First-principles data

Within r2SCAN + T-matrix and Boltzmann transport, As(Si) in beta-silicon nitride (No. 176) (q = -3, As relaxed into a vacancy–As_i-like complex, phonon–electron scattering omitted, n_def = 1 × 10^20 cm^-3, directional avg.) (remark: this method missed its lab check on dopants that give free carriers; this method makes the pure crystal's conductivity far too high) is found to have a κL (300 K, defect mass perturbation only) of 120 W/mK.
Within r2SCAN+rVV10, the band of the torsion of NH2 bonded to Mo (mixed with the skeletal bend at Mo bonded to two Cl, N and two O; wag of NH2 bonded to Mo; one mode per cell) at the reacting site after the step O-MoOCl3* + NH3 → O-MoOCl2(NH2)* + HCl (earlier: MoOCl4 binds at O-H and loses Cl as HCl) on α-cristobalite SiO2(101) with 4.9 single silanols per nm² (1.6 nm² cell) (remark: such values missed their lab check in r2SCAN+rVV10; the product may have lower forms; less sure, as it couples to atoms that were held) is found to have an ω_harm of 436 1/cm.